Relaxed structures from a DFT study of Nb on Zr's site next to a vacancy of O in ZrO2 (P21/c)

They can include metastable forms and reference structures, such as a clean host or a free molecule. Learned potentials proposed many of the starting structures, and made any amorphous part.

A periodic cell (NbO95Zr47, charge +1), relaxed in r2SCAN:
143
Lattice="-4.2817 -10.4501 -5.2588 4.2817 -10.4501 5.2588 -11.1779 5.2251 5.2588" pbc="T T T"
Zr -3.376 -10.238 -3.736
O -4.951 -9.105 -2.765
O -4.474 -11.796 -2.513
O -4.478 -6.563 -2.51
O -2.63 -14.806 -1.81
O -7.771 -9.563 -1.833
O -2.632 -9.576 -1.816
O -2.63 -4.346 -1.806
Zr -6.051 -10.667 -1.531
Zr -6.061 -5.453 -1.525
Zr -3.811 -13.284 -1.095
Zr -8.972 -8.061 -1.102
Zr -3.816 -8.057 -1.105
O -2.087 -17.433 -0.831
O -7.241 -12.174 -0.808
O -2.079 -12.191 -0.81
O -12.419 -6.954 -0.807
O -2.086 -6.962 -0.815
O -7.255 -6.947 -0.797
O -0.271 -19.664 -0.176
O -5.391 -14.415 -0.114
O -0.224 -14.405 -0.114
O -10.549 -9.178 -0.113
O -5.388 -9.181 -0.122
O -0.237 -9.174 -0.115
O -10.554 -3.953 -0.118
O -5.385 -3.956 -0.125
O -0.25 -3.953 -0.114
O -4.91 -11.72 0.119
O -10.079 -6.496 0.119
O -4.918 -6.492 0.125
O -3.06 -13.944 0.814
O -8.21 -8.729 0.803
O -3.057 -8.714 0.814
O -13.401 -3.481 0.81
O -8.206 -3.512 0.795
O -3.049 -3.464 0.782
Zr -1.343 -18.069 1.099
Zr -6.488 -12.835 1.108
Zr -1.34 -12.839 1.107
Zr -11.646 -7.619 1.109
Zr -6.491 -7.615 1.111
Zr -1.334 -7.616 1.101
Zr -11.653 -2.393 1.097
Zr -6.494 -2.394 1.104
Zr -1.314 -2.402 1.122
Zr -4.256 -15.457 1.526
Zr 0.899 -15.456 1.531
Zr -9.407 -10.221 1.532
Zr -4.252 -10.226 1.527
Zr 0.904 -10.227 1.535
Zr -9.409 -5.004 1.528
Zr -4.242 -4.994 1.522
Zr 0.903 -5.014 1.532
Zr -4.254 0.214 1.526
O -2.53 -16.568 1.815
O -7.685 -11.327 1.832
O -2.518 -11.321 1.82
O -12.833 -6.102 1.82
O -2.521 -6.095 1.811
O -7.686 -0.891 1.827
O -2.515 -0.884 1.797
O -7.706 -6.143 1.864
O -5.835 -14.333 2.511
O -0.679 -14.329 2.517
O -10.985 -9.108 2.518
O -5.824 -9.103 2.519
O -0.623 -9.106 2.522
O -10.986 -3.885 2.509
O -5.824 -3.88 2.507
O -0.673 -3.873 2.514
O -5.829 1.341 2.513
O -5.361 -17.018 2.743
O -10.502 -11.794 2.745
O -5.349 -11.791 2.747
O -0.184 -11.793 2.749
O -0.2 -6.568 2.749
O -10.511 -1.35 2.746
O -5.349 -1.341 2.745
O -10.507 -6.569 2.76
O -5.354 -6.558 2.762
O -8.663 -14.802 3.44
O -3.498 -14.795 3.43
O -3.49 -9.559 3.44
O 1.71 -9.647 3.421
O -8.638 -4.316 3.417
O -3.488 -4.329 3.427
O -8.652 0.878 3.447
O -8.64 -9.529 3.462
Zr -6.933 -15.9 3.735
Zr -12.076 -10.67 3.732
Zr -6.931 -10.67 3.738
Zr -1.778 -10.674 3.738
Zr -12.081 -5.438 3.739
Zr -6.928 -5.432 3.743
Zr -1.774 -5.447 3.734
Zr -12.08 -0.223 3.735
Zr -6.928 -0.222 3.74
Zr -9.855 -13.29 4.144
Zr 0.44 -13.297 4.136
Zr -4.692 -13.288 4.152
Zr -4.688 -8.055 4.161
Zr 0.465 -8.056 4.163
Zr -9.848 -8.038 4.178
Zr -9.841 -2.835 4.152
Zr -4.683 -2.824 4.15
Zr -9.848 2.384 4.169
O -8.125 -12.184 4.445
O -2.963 -12.181 4.449
O 2.228 -12.13 4.355
O -2.968 -6.948 4.456
O -8.123 -1.729 4.464
O -8.177 -6.848 4.58
O -1.111 -9.187 5.141
O -6.255 -3.945 5.138
O -6.288 -9.158 5.156
O -10.95 -11.723 5.376
O -5.792 -11.712 5.375
O -0.625 -11.726 5.371
O -10.933 -6.486 5.399
O -5.791 -6.492 5.405
O -0.621 -6.514 5.37
O -10.935 -1.27 5.379
O -5.783 -1.263 5.379
O -10.937 3.948 5.367
O 1.226 -8.734 6.047
O -3.935 -8.728 6.067
O -9.112 -8.645 6.14
O -9.054 -3.553 6.063
O -3.933 -3.494 6.07
O -9.096 1.731 6.071
Zr -7.348 -7.619 6.386
Zr -2.215 -7.621 6.367
Zr -7.355 -2.393 6.365
Zr -5.123 -10.236 6.791
Zr -5.129 -4.982 6.786
O -8.546 -11.309 7.066
O -3.432 -6.128 7.093
O -8.556 -0.891 7.08
O -6.687 -9.103 7.781
O -6.72 -3.893 7.776
O -6.387 -6.552 8.022
Nb -7.846 -5.466 9.029

A periodic cell (NbO95Zr47, net moment 1 μB), relaxed in r2SCAN:
143
Lattice="-4.2817 -10.4501 -5.2588 4.2817 -10.4501 5.2588 -11.1779 5.2251 5.2588" pbc="T T T"
Zr -3.381 -10.229 -3.747
O -4.956 -9.107 -2.75
O -4.468 -11.796 -2.544
O -4.476 -6.568 -2.504
O -2.632 -14.807 -1.811
O -7.777 -9.571 -1.815
O -2.631 -9.571 -1.821
O -2.623 -4.34 -1.815
Zr -6.052 -10.671 -1.533
Zr -6.054 -5.445 -1.52
Zr -3.814 -13.284 -1.11
Zr -8.969 -8.059 -1.102
Zr -3.82 -8.062 -1.102
O -2.084 -17.412 -0.812
O -7.237 -12.184 -0.814
O -2.082 -12.188 -0.82
O -12.414 -6.958 -0.818
O -7.244 -6.958 -0.807
O -2.089 -6.956 -0.814
O -0.241 -19.676 -0.128
O -5.391 -14.404 -0.119
O -0.244 -14.413 -0.118
O -10.548 -9.18 -0.116
O -5.394 -9.181 -0.116
O -0.238 -9.178 -0.115
O -10.549 -3.958 -0.117
O -5.387 -3.957 -0.115
O -0.254 -3.961 -0.117
O -4.905 -11.716 0.105
O -10.074 -6.496 0.115
O -4.917 -6.496 0.135
O -3.063 -13.938 0.81
O -8.221 -8.713 0.817
O -3.062 -8.717 0.81
O -13.378 -3.48 0.818
O -8.216 -3.496 0.807
O -3.062 -3.484 0.819
Zr -1.338 -18.076 1.099
Zr -6.482 -12.838 1.102
Zr -1.333 -12.84 1.104
Zr -11.652 -7.618 1.1
Zr -6.495 -7.616 1.115
Zr -1.335 -7.62 1.106
Zr -11.645 -2.386 1.097
Zr -6.489 -2.398 1.103
Zr -1.343 -2.388 1.091
Zr -4.248 -15.456 1.522
Zr 0.891 -15.457 1.528
Zr -9.406 -10.231 1.529
Zr -4.253 -10.227 1.526
Zr 0.913 -10.219 1.543
Zr -9.409 -5.004 1.524
Zr -4.254 -5.004 1.537
Zr 0.895 -5.01 1.531
Zr -4.254 0.217 1.525
O -2.521 -16.559 1.818
O -7.674 -11.32 1.815
O -2.525 -11.327 1.816
O -12.83 -6.093 1.806
O -7.681 -6.102 1.824
O -2.528 -6.106 1.821
O -7.676 -0.884 1.816
O -2.529 -0.882 1.825
O -5.83 -14.335 2.508
O -0.677 -14.33 2.515
O -10.986 -9.108 2.511
O -5.828 -9.104 2.517
O -0.673 -9.115 2.507
O -10.982 -3.873 2.511
O -5.829 -3.88 2.514
O -0.678 -3.882 2.512
O -5.824 1.343 2.512
O -5.353 -17.019 2.744
O -10.506 -11.809 2.747
O -5.348 -11.795 2.742
O -0.19 -11.794 2.745
O -10.51 -6.568 2.746
O -0.196 -6.579 2.746
O -10.508 -1.33 2.747
O -5.347 -1.344 2.746
O -5.361 -6.564 2.785
O -8.647 -14.79 3.443
O -3.499 -14.801 3.44
O -3.499 -9.566 3.441
O 1.679 -9.572 3.416
O -8.652 -4.34 3.433
O -3.498 -4.347 3.448
O -8.659 -9.573 3.453
O -8.649 0.867 3.451
Zr -6.928 -15.902 3.734
Zr -12.078 -10.675 3.733
Zr -6.931 -10.675 3.737
Zr -1.773 -10.673 3.734
Zr -1.768 -5.451 3.736
Zr -12.08 -5.44 3.733
Zr -12.088 -0.224 3.737
Zr -6.928 -0.219 3.735
Zr -6.941 -5.446 3.752
Zr 0.493 -8.088 4.146
Zr -9.857 -13.303 4.157
Zr -4.69 -13.286 4.153
Zr 0.473 -13.272 4.159
Zr -9.847 -8.053 4.158
Zr -4.692 -8.067 4.173
Zr -9.843 -2.828 4.152
Zr -4.686 -2.827 4.151
Zr -9.866 2.39 4.167
O -8.12 -12.189 4.444
O -2.963 -12.188 4.442
O -8.112 -1.739 4.446
O 2.184 -12.151 4.457
O -8.13 -6.943 4.456
O -2.973 -6.95 4.459
O -6.266 -9.192 5.148
O -1.109 -9.184 5.138
O -6.259 -3.956 5.14
O -10.929 3.962 5.299
O -10.939 -11.73 5.38
O -5.783 -11.725 5.376
O -0.639 -11.721 5.378
O -10.931 -6.49 5.383
O -0.633 -6.493 5.376
O -10.939 -1.27 5.377
O -5.785 -1.268 5.379
O -5.802 -6.508 5.472
O -9.12 -8.693 6.092
O -3.921 -8.73 6.069
O 1.221 -8.723 6.068
O -9.08 -3.5 6.055
O -3.938 -3.472 6.078
O -9.112 1.749 6.086
Zr -7.381 -7.625 6.396
Zr -2.203 -7.615 6.362
Zr -7.363 -2.397 6.364
Zr -5.111 -10.23 6.789
Zr -5.123 -4.977 6.79
O -8.54 -11.304 7.068
O -8.477 -6.065 7.113
O -3.427 -6.128 7.097
O -8.551 -0.878 7.072
O -6.651 -9.044 7.784
O -6.72 -3.907 7.773
Nb -7.741 -5.509 8.959

A periodic cell (NbO95Zr47, charge -1, net moment 2 μB), relaxed in r2SCAN:
143
Lattice="-4.2817 -10.4501 -5.2588 4.2817 -10.4501 5.2588 -11.1779 5.2251 5.2588" pbc="T T T"
Zr -3.393 -10.229 -3.751
O -4.963 -9.111 -2.732
O -4.478 -11.787 -2.53
O -4.476 -6.577 -2.505
O -2.634 -14.799 -1.814
O -7.784 -9.572 -1.808
O -2.629 -9.567 -1.823
O -2.631 -4.365 -1.814
Zr -6.055 -10.67 -1.527
Zr -6.048 -5.443 -1.524
Zr -3.821 -13.281 -1.115
Zr -8.97 -8.055 -1.101
Zr -3.818 -8.064 -1.099
O -2.085 -17.4 -0.806
O -7.24 -12.188 -0.816
O -2.093 -12.18 -0.818
O -12.401 -6.957 -0.824
O -7.24 -6.96 -0.81
O -2.086 -6.963 -0.81
O -0.234 -19.618 -0.083
O -5.393 -14.401 -0.124
O -0.254 -14.405 -0.122
O -10.545 -9.181 -0.117
O -5.396 -9.182 -0.11
O -0.236 -9.179 -0.115
O -10.54 -3.959 -0.118
O -5.393 -3.962 -0.111
O -0.248 -3.967 -0.122
O -4.912 -11.716 0.111
O -10.066 -6.495 0.117
O -4.914 -6.499 0.132
O -3.066 -13.935 0.808
O -8.22 -8.709 0.818
O -3.062 -8.721 0.814
O -13.35 -3.505 0.809
O -8.215 -3.492 0.811
O -3.068 -3.495 0.829
Zr -1.326 -18.084 1.098
Zr -6.491 -12.844 1.102
Zr -1.334 -12.839 1.104
Zr -11.658 -7.614 1.096
Zr -6.494 -7.616 1.113
Zr -1.329 -7.625 1.109
Zr -11.644 -2.388 1.097
Zr -6.483 -2.4 1.103
Zr -1.348 -2.366 1.069
Zr -4.241 -15.457 1.52
Zr 0.893 -15.458 1.526
Zr -9.41 -10.229 1.53
Zr -4.257 -10.229 1.529
Zr -9.408 -5.004 1.524
Zr -4.254 -5.004 1.534
Zr 0.894 -4.998 1.524
Zr -4.254 0.221 1.526
Zr 0.929 -10.228 1.557
O -2.518 -16.55 1.817
O -7.674 -11.316 1.812
O -2.533 -11.33 1.818
O -12.829 -6.094 1.811
O -7.676 -6.097 1.817
O -2.527 -6.111 1.82
O -7.673 -0.882 1.812
O -2.538 -0.876 1.831
O -5.82 -14.333 2.505
O -0.676 -14.333 2.508
O -10.985 -9.1 2.51
O -5.829 -9.103 2.516
O -0.683 -9.116 2.511
O -10.977 -3.875 2.513
O -5.829 -3.882 2.517
O -0.679 -3.878 2.506
O -5.826 1.347 2.512
O -5.348 -17.019 2.743
O -5.353 -11.795 2.747
O -0.204 -11.794 2.749
O -10.506 -6.563 2.745
O -0.193 -6.579 2.744
O -10.503 -1.334 2.748
O -5.349 -1.345 2.748
O -10.503 -11.787 2.751
O -5.361 -6.568 2.78
O -8.613 -14.769 3.428
O -3.497 -14.801 3.445
O -8.656 -9.568 3.444
O -3.502 -9.57 3.444
O 1.686 -9.551 3.414
O -8.65 -4.342 3.434
O -8.649 0.872 3.443
O -3.501 -4.354 3.452
Zr -6.927 -15.898 3.729
Zr -12.079 -10.671 3.735
Zr -6.935 -10.678 3.739
Zr -1.771 -10.673 3.734
Zr -1.764 -5.45 3.731
Zr -12.08 -5.441 3.734
Zr -12.084 -0.225 3.738
Zr -6.934 -0.215 3.732
Zr -6.939 -5.449 3.751
Zr 0.501 -8.093 4.142
Zr -9.865 -13.316 4.161
Zr -4.687 -13.285 4.154
Zr 0.495 -13.266 4.161
Zr -9.849 -8.053 4.157
Zr -4.693 -8.067 4.171
Zr -9.841 -2.832 4.157
Zr -4.687 -2.833 4.156
Zr -9.879 2.417 4.152
O -2.962 -12.188 4.443
O -8.126 -6.951 4.441
O -8.112 -1.735 4.443
O -8.123 -12.18 4.451
O 2.186 -12.207 4.455
O -2.969 -6.955 4.452
O -6.26 -9.199 5.144
O -1.108 -9.184 5.139
O -6.262 -3.963 5.14
O -10.893 3.933 5.345
O -10.934 -11.715 5.379
O -5.78 -11.728 5.377
O -0.639 -11.718 5.381
O -10.941 -6.495 5.378
O -0.637 -6.485 5.376
O -10.936 -1.273 5.378
O -5.785 -1.268 5.379
O -5.8 -6.513 5.457
O -9.114 -8.721 6.072
O -3.92 -8.728 6.067
O 1.214 -8.711 6.078
O -9.072 -3.5 6.053
O -3.942 -3.467 6.077
O -9.101 1.746 6.085
Zr -7.38 -7.626 6.394
Zr -2.2 -7.612 6.358
Zr -7.358 -2.387 6.367
Zr -5.111 -10.229 6.791
Zr -5.135 -4.995 6.798
O -8.542 -11.32 7.074
O -8.551 -6.133 7.087
O -3.419 -6.123 7.086
O -8.553 -0.876 7.074
O -6.661 -9.06 7.776
O -6.697 -3.86 7.77
Nb -7.67 -5.515 8.913
